We ran WC on tetragonal intermetallic PdPb2 in I4/mcm and found that its density of states within about 0.2 eV of the Fermi level is 0.497 states/eV per atom.